Compound  Space group  Method  Result
Y31HfAg32  Im-3m  r2SCAN  bulk modulus B$_0$ 74 GPa
rhombohedral Y$_2$AlTe  R$\bar{3}$m  r2SCAN  average volume per atom 28.3 Å³ per atom